Simulation summary

crystal & space group & system & theory & remark & total magnetic moment per atom [μB per atom] \\
\hline
CuPtCo & I4mm & - & LAK & - & 0.77 \\
Fe4MnV & P-6m2 & +3% biaxial strain in the (0001) plane & WC & doubtful & 1.31 \\
Mn3Cu9Eu2P7 & Pm & - & PBE+U & - & 0.49 \\
CuCoLa2Sb4 & P-4m2 & +1.5% biaxial strain in the (001) plane & WC & doubtful & 0.12 \\